crystal, space group, functional, states at the Fermi level per eV per atom of its element (Ba 5d), states at the Fermi level per eV per atom of its element (Pt 5d)
Ba-Mg-Pt compound Ba₂Mg₃Pt₂, "C2/m, monoclinic", r2SCAN meta-GGA, 0.72, 0.13